We ran r2SCAN+rVV10 on Al2Co3Zr (P4/mmm, #123) and found that its formation energy is -0.4 eV per atom.
We ran HSE06 on Cd2Hg3ZnS6 (Cm) and found that its formation energy is -0.5 eV per atom.
We ran RPA@r2SCAN on RuVNb (I4mm, #107) and found that its formation energy is -0.2 eV per atom.
When Ga2AlAu3O6 (C2/m, #12) is calculated with r2SCAN, the formation energy is -1.6 eV per atom.
When BiCaO2Cl (P2_1/m, #11) is calculated with SevenNet-0 (machine-learned potential), the formation energy is -2.1 eV per atom.
We ran r2SCAN+D3(BJ)-ATM+SOC on Ce2N2S (P-3m1) (remark: doubtful: it includes the strain energy of another functional's geometry) and found that its formation energy is -2.0 eV per atom.
We ran PBEsol on AlLaSi2 (P-3m1, #164) and found that its formation energy is -0.5 eV per atom.
We ran GAM on SnRh2Li (Fm-3m, #225) and found that its formation energy is -0.5 eV per atom.
We ran HSE06 on Pb2Hg2MgS5 (Imm2, #44) and found that its formation energy is -0.5 eV per atom.
When IrTi2Si2 (Immm, #71) is calculated with LDA, the formation energy is -0.9 eV per atom.
When Ga2CuPd (Fm-3m, #225) is calculated with GAM, the formation energy is -0.5 eV per atom.
We ran PBEsol+D3 on AlIn3S6 (R3, #146) and found that its formation energy is -0.8 eV per atom.
When AlGaIn3Sb5 (Imm2, #44) is calculated with PBEsol, the formation energy is -0.1 eV per atom.
We ran BEEF-vdW on GaAgP2Se5S (P1, #1) and found that its formation energy is -0.2 eV per atom.
When Al4Co5Si (P4/mmm, #123) is calculated with HSE06 (remark: doubtful), the formation energy is -0.5 eV per atom.
When Mg3ZnSeTeS2 (Pmm2, #25) is calculated with LDA (remark: doubtful: it includes the strain energy of another functional's geometry), the formation energy is -1.1 eV per atom.
When SnYLa2N (P4/mmm, #123) is calculated with PBEsol, the formation energy is -1.1 eV per atom.
When Zr2Hf3S6Se4 (P3m1, #156) is calculated with rVV10, the formation energy is -1.5 eV per atom.
We ran r2SCAN on La4N2Se3 (C2/c, #15) and found that its formation energy is -2.1 eV per atom.
When HfNF (R-3m, #166) is calculated with r2SCAN+rVV10+SOC, the formation energy is -2.9 eV per atom.
When RhTiLiSi (F-43m, #216) is calculated with r2SCAN, the formation energy is -0.8 eV per atom.
We ran PET-OMat-S (machine-learned potential) on SnAu4Zn3 (Im-3m, #229) and found that its formation energy is -0.1 eV per atom.
We ran PBEsol on TlKO2 (P6_3/mmc, #194) and found that its formation energy is -1.1 eV per atom.
When Ca6PtAg (Amm2) is calculated with PBEsol, the formation energy is -0.4 eV per atom.